1. ZrTi2N3I3 (space group Pmm2): GGA-PBE mean atomic volume 24.9 Å3/atom
2. Ta₂TeS₄ (space group P3̄m1, No. 164): r²SCAN+rVV10 mean atomic volume 21.8 Å3/atom
3. Ca2Ni5B2 (space group R-3m): r²SCAN mean atomic volume 12.5 Å3/atom
4. Ti2Pd4Ge3 (space group Amm2): GGA-PBE mean atomic volume 15.9 Å3/atom